With r2SCAN+rVV10, we obtain for a free-standing HfO2 slab (parent phase: polar orthorhombic Pca21, orientation: (110), cation layers: 8) (polar axis along c, under +1.5% biaxial strain, clean surfaces) (remark: not checked against measurements) a σxx of the identically strained bulk (x ∥ 5.11 Å in-plane lattice vector, tensile > 0) of 6.77 GPa, a σyy of the identically strained bulk (in-plane y ⊥ 5.11 Å lattice vector, tensile > 0) of 6.60 GPa, an abs(σxy) of the bulk at equal strain (x ∥ 5.11 Å cell edge, xy = film plane) of 0.03 GPa, a surface excess stress parallel to the cell edge of length 5.11 Å (positive values indicate tension) of -2.63 N/m, a tension-positive surface stress at right angles to the cell's 5.11 Å side of 0.77 N/m and a magnitude of the surface stress fxy (x along the 5.11 Å cell edge) of 0.01 N/m. Calculations on an isolated slab with 6 metal-atom layers built from bulk antipolar Pbca ZrO2 in the (001) orientation (indexed with a = 10.1 Å, b = 5.3 Å, c = 5.1 Å, clean slab biaxially strained by -3%) with r2SCAN+rVV10 (remark: not checked against measurements) yield a σxx of the identically strained bulk (x ∥ 5.11 Å in-plane lattice vector, tensile > 0) of -16.81 GPa, a σyy of the identically strained bulk (in-plane y ⊥ 5.11 Å lattice vector, tensile > 0) of -13.51 GPa, an abs(σxy) of the bulk at equal strain (x ∥ 5.11 Å cell edge, xy = film plane) of 0.01 GPa, a surface excess stress parallel to the cell edge of length 5.11 Å (positive values indicate tension) of 3.52 N/m, a tension-positive surface stress at right angles to the cell's 5.11 Å side of 3.20 N/m and a magnitude of the surface stress fxy (x along the 5.11 Å cell edge) of 0.01 N/m.